Cu(110) (clean surface), reaction MoCl5 → MoCl4* + Cl* at a full inhibitor layer of butanethiol (bound by BuSH → C4H9S* + ½ H2; 5.6 per nm²), less one molecule per cell,, simulation cell cross-section 1.08 nm² by r2SCAN+rVV10 (remark: not checked against measurements; the inhibitors move aside, over an unknown barrier) => reaction energy to the adsorbed products, relative to the separated reactants -3.57 eV
W(110) (clean surface), reaction MoF6 → MoF5* + F* at a full inhibitor layer of butanethiol (bound by BuSH → C4H9S* + ½ H2; 6.1 per nm²), simulation cell cross-section 1.48 nm² by rev-vdW-DF2//r2SCAN+rVV10 (remark: not checked against measurements; from a constrained structure, not a true saddle; other bonds change too; the inhibitors move aside, over an unknown barrier; the top may be a constrained point on the way into the layer) => transition-state energy relative to the separated reactants 0.94 eV, increase in TS energy caused by the inhibitor, relative to the uninhibited surface, each at its best site 3.55 eV
amorphous HfO$_2$ with 6.7 OH/nm², reaction O-H* + Hf(OtBu)4 → O-Hf(OtBu)3* + tBuOH (Hf(OtBu)4 = tetrakis(tert-butoxo)hafnium) at a full inhibitor layer of (dimethylamino)trimethylsilane (bound by SiMe3(NMe2) + H* → SiC3H9* + C2H7N; 2.5 per nm²), simulation cell cross-section 1.19 nm² by rev-vdW-DF2//r2SCAN+rVV10 (remark: not checked against measurements; a surface atom is drawn up, over an unknown barrier; an unconfirmed saddle; one patch of a glass that a learned potential made; the top may be a constrained point on the way into the layer) => transition-state energy relative to the separated reactants 0.75 eV
amorphous SiO$_2$ with 4.1 OH/nm², SiH2I2 adsorbed on a full inhibitor layer of (dimethylamino)trimethylsilane (bound by SiMe3(NMe2) + H* → SiC3H9* + C2H7N; 2.8 per nm²), 1.45 nm² slab cell, gas phase at 10 Pa by transition-state theory on r2SCAN+rVV10 (remark: not checked against measurements; one patch of a glass that a learned potential made; the slab has a lower form; with estimated vibrations) => log10(equilibrium coverage) of the molecularly adsorbed species at 400 °C, as a fraction of sites and with reactions neglected -10.7
Ru(0001) (clean surface), reaction [C4H9Si]H* + HfCl4 → [C4H9Si]HfCl3* + HCl at a full inhibitor layer of butylsilane (bound by SiH3(nBu) → SiC4H10* + H2; 6.3 per nm²), less one molecule per cell,, simulation cell cross-section 1.57 nm² by optB88-vdW//r2SCAN+rVV10 (remark: not checked against measurements; from a constrained structure, not a true saddle; the reference layer relaxed to a lower form; the top may be a constrained point on the way into the layer) => transition-state energy relative to the separated reactants 2.53 eV
clean TiN(100) surface, reaction [C7H8N]* + Ru(EtCp)2 → EtCp* + [C7H8N]Ru(EtCp) (Ru(EtCp)2 = bis(ethylcyclopentadienyl)ruthenium) at a full inhibitor layer of p-toluidine (bound by toluidine → C7H8N* + ½ H2; 5.6 per nm²), less one molecule per cell,, simulation cell cross-section 1.78 nm² by optB88-vdW//r2SCAN+rVV10 (remark: not checked against measurements; a surface atom is drawn up, over an unknown barrier; an inhibitor lifts off the surface, over an unknown barrier; from a constrained structure, not a true saddle; its electronic state is in doubt) => transition-state energy relative to the separated reactants 6.13 eV, reaction barrier from the adsorbed state 7.08 eV
amorphous Al$_2$O$_3$ with 7.2 OH/nm², reaction O-H* + Ru(C6H6)(chd) → O-Ru(C6H6)(chd·H)* (Ru(C6H6)(chd) = (benzene)(1,3-cyclohexadiene)ruthenium), 1.11 nm² slab cell, gas phase at 10 Pa by transition-state theory on r2SCAN+rVV10 (remark: this method missed its lab check on sticking probabilities; a lower path may exist; includes a surface proton's move; one patch of a glass that a learned potential made; other bonds change too; the product can fall back, so it assumes a further step that takes 1 s; the slab has a lower form) => log10 of the net rate per site in s⁻¹ at 150 °C, ignoring competing reactions -3.1, log10 of the net rate per site in s⁻¹ at 250 °C, ignoring competing reactions -5.5, log10 of the net rate per site in s⁻¹ at 350 °C, ignoring competing reactions -7.1, log10 of the net rate per site in s⁻¹ at 450 °C, ignoring competing reactions -8.2
hydroxylated m-ZrO$_2$($\bar{1}$11) with 4.5 bridging OH/nm², reaction Ru(acac)2(CO)2 → Ru(acac)2(CO)* + CO (Ru(acac)2(CO)2 = bis(acetylacetonato)dicarbonylruthenium), 1.33 nm² slab cell, gas phase at 10 Pa by transition-state theory on r2SCAN+rVV10 (remark: this method missed its lab check on sticking probabilities; crowded by its periodic images; includes a rearrangement of the surface; the adsorbed molecule has a nearly broken bond; with estimated vibrations) => log10 of the attempt frequency for reaction from the adsorbed state in s⁻¹ at 250 °C 14.0, lg(k/s⁻¹) for the reaction starting from the adsorbed state, 250 °C -13.0
hydroxylated hexagonal La$_2$O$_3$(0001) slab with a surface OH concentration of 10.0 nm⁻², reaction Ru(EtCp)2 → Ru(EtCp)* + EtCp* (Ru(EtCp)2 = bis(ethylcyclopentadienyl)ruthenium), simulation cell cross-section 1.20 nm² by ωB97M-V//r2SCAN+rVV10 (remark: not checked against measurements; the slab has a lower form; the surface has many forms, and lower ones may exist) => annealed-surface reaction energy, separated reactants to adsorbed products 1.63 eV
distorted cubic TaN(100), bare, reaction Ru(dmbd)(CO)3 → RuC9H10O3* (in which its C bonds to the surface's N; Ru(dmbd)(CO)3 = tricarbonyl(2,3-dimethylbutadiene)ruthenium), simulation cell cross-section 1.54 nm² by optB88-vdW//r2SCAN+rVV10 (remark: r2SCAN+rVV10 missed its lab check on barriers; a structure isn't fully relaxed; its electronic state is in doubt; the ideal slab's distortion is peculiar to this cell) => transition-state energy relative to the separated reactants -1.55 eV
Si(100)-(2×1), with one H on each dimer atom, carrying the product of Si-H* + Ru(C6H6)(chd) → Si-Ru(C6H6)(chd·H)*, H2 adsorbed, simulation cell cross-section 1.18 nm² by transition-state theory on rev-vdW-DF2//r2SCAN+rVV10 (remark: not checked against measurements) => log10[k$_{des}$,mol (s⁻¹)] at 150 °C 12.4, log10[k$_{des}$,mol (s⁻¹)] at 250 °C 12.4, log10[k$_{des}$,mol (s⁻¹)] at 350 °C 12.4, log10[k$_{des}$,mol (s⁻¹)] at 450 °C 12.4
Mo(110) (clean surface), reaction C5H9O* + H2 → C5H10O + H* at a full inhibitor layer of pivalic acid (bound by tBuCOOH → C5H9O* + O* + ½ H2; 2.6 per nm²), simulation cell cross-section 1.54 nm² by RPBE//r2SCAN+rVV10 (remark: r2SCAN+rVV10 missed its lab check on layers' densities and losses) => reaction energy to the adsorbed products, relative to the separated reactants -0.17 eV, net reaction energy with reactants and products at infinite separation 0.12 eV, reaction energy from the separated reactants to the separated products, with the surface annealed -0.05 eV, by-product desorption energy 0.29 eV